Computed values

Q: What does GGA-PBEsol give for the Zn6S5Se (100) surface (space group No. 5) (film thickness 5.7 Å)?
A: The electron affinity χ is 3.7 eV.